Within PBEsol, InAl3P3Sb [P3m1] is found to have a lowest optical phonon at the zone centre (negative if imaginary) of 45.07 cm⁻¹.
Within HSE06, Al₂In₄PAs₅ [P3m1] is found to have a computed band gap of 1.1 eV.
potassium rubidium copper oxide (KRb₂CuO₂) [I4/mmm] was studied in PBEsol, where its electron effective mass equals 1.23 m_e.
rhombohedral BaTiO3 [R3m] was studied in r2SCANh, where its computed smallest direct gap equals 4.106 eV. Measurements on BaTiO3 (tetragonal, P4mm) find a smallest direct gap of 3.05 eV (single crystal, 298 K, from k^2 extrapolation, optical absorption edge).
scandium iridium copper boride (ScIr₂CuB₂) [Cmmm] was studied in PET-OMat-S (machine-learned potential), where its formation energy equals -0.4 eV/atom.
Within GFN1-xTB (tight binding), AlGa₃PAs₃ [Pmm2] (-0.75% [010] uniaxial strain) is found to have a volume of 23 Å³/atom.
PtNi2Al [I-4m2] was studied in rMS-RPBEl, where its magnetic moment equals 0.2 μB/atom.
Within r2SCAN, aluminum tantalum carbide (Al₂TaC₃) [P-3m1] is found to have a computed band gap of 0.0 eV.
Sr2BrClI2 [Cm] was studied in BEEF-vdW (remark: doubtful: the cell and its end members may not have kept one structure), where its energy of mixing from SrBrI and SrClI in the C2/m structure equals 4.287 meV/atom.
Within WC, Ta3Mo3Pt2 [R32] is found to have a volume of 16 Å³/atom.
Within PBEsol, strontium magnesium telluride (Sr₄MgTe₅) [R-3m] is found to have an elastic Debye temperature of 210.8 K.
cesium magnesium zinc arsenide (CsMgZn₃As₃) [Pmm2] was studied in SG4, where its formation energy equals -0.3 eV/atom.
LaBaO₂Cl [P4mm] was studied in PBEsol, where its static dielectric constant equals 10.
dicobalt nitride (Co₂N) [Pnnm] (under +3.6% shear between [001] and [100]) was studied in PET-OMAD-S (machine-learned potential), where its energy relative to the unstrained cell equals 3.434 meV/atom and its shear stress equals 3.534 GPa.
CuCs₄KO₂Se [P4/mmm] was studied in WC, where its computed smallest direct gap equals 0.861 eV.
Within TM, Ga6P3As2Sb [P-4m2] is found to have a formation energy of -0.3 eV/atom.